Computed values

* tetragonal La₂IrPd₃Ge₄ (space group P4mm): r2SCAN average Bader volume of La 21.3 Å³, average Bader volume of Ir 23.0 Å³, average Bader volume of Pd 20.0 Å³, average Bader volume of Ge 16.9 Å³
* C4H16As2N2O8 (space group P21/c): r²SCAN+rVV10 average Bader volume of C 7.8 Å³, average Bader volume of H 3.6 Å³, average Bader volume of As 8.0 Å³, average Bader volume of O 17.5 Å³, average Bader volume of N 10.7 Å³
* monoclinic Sn₂WF₈ (space group C2/m): r²SCAN+U+rVV10 average Bader volume of Sn 22.2 Å³, average Bader volume of W 11.3 Å³, average Bader volume of F 15.5 Å³
* Zr3NbZn2 (space group Cmmm): r2SCAN average Bader volume of Zr 17.1 Å³, average Bader volume of Nb 22.9 Å³, average Bader volume of Zn 20.3 Å³
* orthorhombic CaCoCl₄ (space group Cmcm): r²SCAN+U+rVV10 average Bader volume of Ca 13.3 Å³, average Bader volume of Co 13.0 Å³, average Bader volume of Cl 32.0 Å³
* orthorhombic ZnMnCrS₄ (space group Imma): r2SCAN average Bader volume of Zn 13.4 Å³, average Bader volume of Mn 10.0 Å³, average Bader volume of Cr 9.6 Å³, average Bader volume of S 23.5 Å³
* orthorhombic IrInGa (space group Pnma): r2SCAN average Bader volume of Ir 22.0 Å³, average Bader volume of In 16.4 Å³, average Bader volume of Ga 13.0 Å³
* monoclinic Ti₂MoAl₂ (space group C2/m): r2SCAN average Bader volume of Ti 11.9 Å³, average Bader volume of Mo 22.9 Å³, average Bader volume of Al 16.4 Å³
* orthorhombic YNi₁₂B₆ (space group Cmc2₁): r2SCAN average Bader volume of Y 14.8 Å³, average Bader volume of Ni 10.6 Å³, average Bader volume of B 7.8 Å³
* cubic CeRh₃ (space group Pm-3m): r2SCAN average Bader volume of Ce 15.9 Å³, average Bader volume of Rh 16.6 Å³
* monoclinic La₄CBi₂ (space group P2₁/m): r²SCAN+rVV10 average Bader volume of La 28.0 Å³, average Bader volume of C 19.4 Å³, average Bader volume of Bi 48.1 Å³
* LaCrO4Br (space group C2/m): r2SCAN average Bader volume of La 19.0 Å³, average Bader volume of Cr 7.2 Å³, average Bader volume of Br 36.3 Å³, average Bader volume of O 16.6 Å³
* cubic Hf₃Co₆Si₂ (space group Im-3m): r2SCAN average Bader volume of Hf 14.7 Å³, average Bader volume of Co 12.1 Å³, average Bader volume of Si 14.7 Å³
* triclinic C₉H₇N₅ (space group P-1): r²SCAN+rVV10 average Bader volume of C 10.1 Å³, average Bader volume of H 5.9 Å³, average Bader volume of N 14.6 Å³
* rhombohedral RaNi₄O₈ (space group R-3m): r²SCAN+U average Bader volume of Ra 32.1 Å³, average Bader volume of Ni 7.2 Å³, average Bader volume of O 13.1 Å³
* SrIn2SnCl6 (space group R3): r²SCAN+rVV10 average Bader volume of Sr 19.4 Å³, average Bader volume of In 30.9 Å³, average Bader volume of Sn 23.9 Å³, average Bader volume of Cl 31.1 Å³